DFT results

| Crystal | Symmetry | System | Method | Remark | Result |
|---|---|---|---|---|---|
| Ge4SSeTe2 | P4/mmm | - | SevenNet-l3i5 (machine-learned potential) | - | bulk modulus 53 GPa |
| NiCuAl2 | Imm2 | +3% biaxial strain in the (001) plane | EAM (force field) | doubtful: it relaxed to a cell whose proportions differ from the given one's by over 8% | energy relative to the unstrained cell 7.493 meV/atom; mean in-plane stress, positive in tension 2.805 GPa |
| CrPt4NiP | P4/mmm | - | r²SCAN+rVV10 | - | net moment 0.5 μB/atom |
| ScAgCd2 | Fm-3m | - | DFT (LDA) | - | density of states within about 0.2 eV of the Fermi level 0.446 states/eV per atom; mean Fermi velocity 5.639 10⁵ m/s; shear modulus (Hill average) 41.89 GPa; Young's modulus (Hill average) 111.8 GPa; elastic constant C11 131.1 GPa; elastic constant C12 103.1 GPa |
| WMoRuCu | Pmm2 | - | DFT-r2SCAN | - | longest distance from W to its first shell of neighbours 2.759 Å |
| MoCu2 | I4/mmm | - | DFT-PBEsol | - | elastic constant C13 181.4 GPa; elastic constant C33 231.6 GPa; elastic constant C44 127.8 GPa; Poisson's ratio (Hill average) 0.346; longitudinal speed of sound in a polycrystal 5.538 km/s; transverse speed of sound in a polycrystal 2.688 km/s |
| Mg2MnPN4 | Fmm2 | - | vdW-DF-C09 | - | net moment 0.0 μB/atom |
| Mg4BiSe2Cl | I4/mmm | - | MACE-MPA-0 (machine-learned potential) | - | energy of formation -0.9 eV/atom |